DFT results

| Crystal | System | Theory | Remark | E_seg vs. substitutional solute in bulk Mo (E_seg < 0: segregation favored) [eV] |
|---|---|---|---|---|
| Au at the Σ9 (114)[1-10] symmetric tilt grain boundary in bcc Mo | substituting for Mo 1.3 Å from the boundary plane, one solute atom per 0.84 nm² | r2SCAN meta-GGA | this method missed its lab check | -0.82 |